DFT results

According to PBE0-D3(BJ) on r2SCAN+rVV10 geometries, the reaction Si-C + H2 → Si-H + H-C of one molecule with one Si-C bond in amorphous SiCN:H with a hydrogen content of 21 at.% (simulation cell Si46N32C26H28) (at one 1.9 Å bond picked for a low product, with the attacked Si bonded to 2 N and 2 C, and the leaving C to 3 Si at angles of 110° and 117° to the bond) (remark: not checked against measurements; the glass is a bond-switching model; this glass's gap and easiest reactions may be those of defects) has a pre-reactive complex energy relative to the separated reactants (free molecule and empty glass) of 0.65 eV. At the PBE0-D3(BJ) on r2SCAN+rVV10 geometries level, the reaction P-O + CH3OH → P-OCH3 + H-O of one molecule with one P-O bond in Si32P4O74 model of phosphosilicate glass with one phosphorus atom per eight silicon atoms (at one 1.58 Å bond picked for a low transition state, with the attacked P bonded to 4 O, and the leaving O to 1 P and 1 Si at an angle of 137° to the bond) (remark: not checked against measurements; the glass is a bond-switching model) shows a pre-reactive complex energy relative to the separated reactants (free molecule and empty glass) of -0.55 eV. At the r2SCAN on r2SCAN+rVV10 geometries level, the reaction Se-Se + CH3OH → Se-OCH3 + H-Se of one molecule with one Se-Se bond in GeSe2 with an amorphous structure (at one 2.38 Å bond picked for a low transition state, with the attacked Se bonded to 1 Ge and 1 Se, and the leaving Se to 1 Ge and 1 Se at an angle of 96° to the bond) (remark: not checked against measurements; a learned potential made the glass; counted from a lower form of the glass) shows a pre-reactive complex energy relative to the separated reactants (free molecule and empty glass) of -0.33 eV. According to PBE0-D3(BJ) on r2SCAN+rVV10 geometries, the reaction Mg-O + H2 → Mg-H + H-O of one molecule with one Mg-O bond in MgSiO3 with an amorphous structure (at one 2.01 Å bond picked for a low transition state, with the attacked Mg bonded to 4 O, and the leaving O to 1 Si and 3 Mg at angles of 88°, 91° and 122° to the bond) (remark: not checked against measurements; a learned potential made the glass; the search is unsure in glasses with a metal; includes a lasting rearrangement of the glass) has a pre-reactive complex energy relative to the separated reactants (free molecule and empty glass) of 0.30 eV. According to r2SCAN on r2SCAN+rVV10 geometries, the reaction Si-O + HCl → Si-Cl + H-O of one molecule with one Si-O bond in Hf2Si2O5N2 with an amorphous structure (at one 1.61 Å bond picked for a low transition state, with the attacked Si bonded to 3 O and 1 N, and the leaving O to 2 Si at an angle of 176° to the bond) (remark: not checked against measurements; a learned potential made the glass; the search is unsure in glasses with a metal) has a pre-reactive complex energy relative to the separated reactants (free molecule and empty glass) of 0.50 eV. At the r2SCAN on r2SCAN+rVV10 geometries level, the reaction Y-O + NH3 → Y-NH2 + H-O of one molecule with one Y-O bond in Y2Si2O7 with an amorphous structure (at one 2.26 Å bond picked for a low transition state and for a low product, with the attacked Y bonded to 8 O, and the leaving O to 1 Si and 2 Y at angles of 98° and 141° to the bond) (remark: not checked against measurements; a learned potential made the glass; other bonds change too; the search is unsure in glasses with a metal) shows a pre-reactive complex energy relative to the separated reactants (free molecule and empty glass) of -0.50 eV. According to r2SCAN on r2SCAN+rVV10 geometries, the reaction Hf-O + CH3OH → Hf-OCH3 + H-O of one molecule with one Hf-O bond in HfSiO4 with an amorphous structure (at one 2.19 Å bond picked as typical, with the attacked Hf bonded to 7 O, and the leaving O to 1 Si and 2 Hf at angles of 87° and 136° to the bond) (remark: not checked against measurements; a learned potential made the glass; other bonds change too; the search is unsure in glasses with a metal) has a pre-reactive complex energy relative to the separated reactants (free molecule and empty glass) of -0.66 eV. According to r2SCAN+rVV10, the reaction In-O + NH3 → In-NH2 + H-O of one molecule with one In-O bond in amorphous InGaZnO4 (at one 2.12 Å bond picked for a low transition state, with the attacked In bonded to 6 O, and the leaving O to 1 Zn and 2 In at angles of 116° and 138° to the bond) (remark: not checked against measurements; a learned potential made the glass; other bonds change too; the search is unsure in glasses with a metal) has a pre-reactive complex energy relative to the separated reactants (free molecule and empty glass) of 0.26 eV.